DFT results

ReSTe (No. 186) / optB88-vdW / elastic constant C33 57.53 GPa / elastic constant C44 13.19 GPa / Poisson's ratio (Hill average) 0.298
Ta<sub>4</sub>V<sub>5</sub> (No. 164) / r²SCAN / elastic constant C33 239.1 GPa / elastic constant C44 54.23 GPa / Poisson's ratio (Hill average) 0.393 / longitudinal speed of sound in a polycrystal 4.657 km/s / transverse speed of sound in a polycrystal 1.952 km/s / elastic Debye temperature 263.9 K
NbTaGe (No. 139) / HSE12s / elastic constant C33 399.1 GPa / elastic constant C44 51.03 GPa / Poisson's ratio (Hill average) 0.351
Mg<sub>3</sub>Y<sub>3</sub>AuSi<sub>2</sub> (No. 189) / GGA-PBEsol / elastic constant C33 121.5 GPa / elastic constant C44 75.13 GPa / Poisson's ratio (Hill average) 0.221 / longitudinal speed of sound in a polycrystal 5.410 km/s / transverse speed of sound in a polycrystal 3.237 km/s / elastic Debye temperature 385.9 K